Computed values

With DFT (PBEsol), we obtain for cubic Cu2In in Fd-3m a lowest zone-center optical phonon frequency (negative if imaginary) of 64.89 1/cm.
Calculations on AlBN2 in P3m1 (at 2 GPa) with AM05 yield a mean atomic volume of 8.1 Å^3/atom.
With SevenNet-l3i5 (machine-learned potential), we obtain for tetragonal TlGe2Sb in I-42d an E_form of 0.26 eV/atom.
With PET-MAD-S 1.6 (machine-learned potential), we obtain for ScTi4Cu in P4/mmm (remark: doubtful: it relaxed to a cell whose proportions differ from the given one's by over 8%) a lowest zone-center optical phonon frequency (negative if imaginary) of 103.9 1/cm.
With r²SCAN+SOC, we obtain for CaCdAgIn in F-43m an E_form of -0.32 eV/atom.
Calculations on orthorhombic Ru2AgCu3 in Amm2 (at a pressure of 6 GPa) with HSE06 hybrid DFT yield a computed band gap of 0.00 eV.
Calculations on monoclinic ordered Al0.5Ga0.5PO4 in Cm with r²SCAN+D3(BJ) yield a ⟨ε_∞⟩ of 2.867 and a direction-averaged n(0) of 1.693.
Calculations on trigonal VWS3Se in P3m1 with HSE06+D3(BJ) (remark: without LO-TO splitting) yield a maximum zone-center phonon frequency (no LO-TO splitting) of 469 1/cm.